Ti5GaSb2 (I4/mcm): calculated and measured properties

### Lattice constant a
| source | value | notes |
|---|---|---|
| r²SCAN | 10.43 Å | calculated |
| lab | 10.642 Å | tetragonal |

### Lattice constant c
| source | value | notes |
|---|---|---|
| r²SCAN | 5.183 Å | calculated |
| lab | 5.327 Å | tetragonal |